Computed values

crystal & symmetry & system & theory & calculated E$_{g}$^dir [eV] \\
\hline
ScGaAl2N4 & P-42m & -1.5% uniaxial strain along [001] & HSE06 & 4.693 \\
CsLaSSe & R3m & - & r2SCANh & 3.442 \\